Calculated properties

With r²SCAN, we obtain for Mg<sub>2</sub>CuGeO<sub>4</sub> (Cm) (remark: doubtful: it includes the strain energy of another functional's geometry) a formation energy per atom of -1.86 eV/atom.

Calculations on YAlPAs (Pmm2) (1 GPa) with GGA-PBE yield a cell volume per atom of 26.7 Å³/atom.

With PET-OMAD-S (machine-learned potential), we obtain for PbOsPAs (P3m1) a cell volume per atom of 23.7 Å³/atom.

Calculations on Sr<sub>4</sub>IBr<sub>7</sub> (Cm) with PET-OMAD-S (machine-learned potential) yield a Voigt–Reuss–Hill shear modulus of 5.57 GPa, an E<sub>VRH</sub> of 14.70 GPa, a Hill-averaged Poisson ratio of 0.320, a speed of sound (longitudinal, polycrystalline) of 2.348 km s⁻¹, a speed of sound (shear waves, polycrystal) of 1.208 km s⁻¹ and an elastic-constant Debye temperature T<sub>D</sub> of 120.2 K.